Q: What does r2SCAN meta-GGA give for interstitial Na in amorphous Sc2O3 (q = +1, cell-to-cell mean) (remark: a learned potential made the glass)?
A: The Bader charge of Na (at the start of migration) is 0.85 e, the net spin moment (at the start of migration) is 0.0 μB, the distance from Na to its nearest atom (at the start of migration) is 2.15 Å and the strain energy of the glass (at the start of migration) is 0.95 eV.

Q: What does r2SCAN meta-GGA give for interstitial sodium (Na_{i}) diffusion in NbB2 (P6/mmm, No. 191)?
A: The Bader charge of Na (at the transition state) is 0.68 e, the magnetic moment of Na (at the transition state) is 0 μB, the relaxation volume (at the transition state) is 19.7 Å³, the shortest Na-B distance (at the transition state) is 1.95 Å and the shortest Na-Nb distance (at the transition state) is 2.13 Å.